{"formula": "freestanding Hf0.5Zr0.5O2 membrane with (101) faces and 8 cation layers, derived from the polar oIII polymorph (Pca2_1)", "case": "3 NH3 adsorbed for every 37 Å² of each face, alternately stacked Hf and Zr planes, polar direction parallel to c", "xc": "r2SCAN+rVV10", "remark": "not checked against measurements; it may have no barrier to the lower form; only metastable", "mean bond length of NH2 bound to 2 cations (at the polarization's negative face) [Å]": 2.28, "mean Bader charge of NH2 bound to 2 cations (at the polarization's negative face) [e]": -0.62, "mean bond length of NH3 bound to 1 cation (at the polarization's negative face) [Å]": 2.36, "mean Bader charge of NH3 bound to 1 cation (at the polarization's negative face) [e]": 0.04, "mean bond length of O bound to 2 cations (at the polarization's negative face) [Å]": 1.99, "mean Bader charge of O bound to 2 cations (at the polarization's negative face) [e]": -1.27}